Compound  Case  Theory  Remark  Result
otherwise H-covered Si(110)  band of the antisymmetric deformation of SiH3 bonded to Si (2 modes per cell) at the reacting site before the step Si2H5* → SiH* + SiH4(g) (at two bonded surface atoms (Si-Si2H5 and Si-H)), 1.3 nm² cell  r²SCAN+rVV10  -  intensity-weighted mean harmonic frequency 943 cm^-1; harmonic wavenumber with deuterium substituted for hydrogen 676 cm^-1
amorphous InGaZnO4 (cooled at 270 K/ps)  In atom (bonded to 5 O; to 6 O without the defect; 2.59 Å from the defect) at an O vacancy holding two H (charge +2; as one H on metal and a hydroxyl; the missing O was bonded to 2 In and 2 Ga; nearest metals Ga at 1.8 Å, In at 2.0 Å, Ga at 2.4 Å, In at 2.6 Å and In at 3.7 Å)  HSE06 on r²SCAN geometries  such values missed their lab check, which had only other elements; a learned potential made the glass  ¹¹⁵In C_Q -148 MHz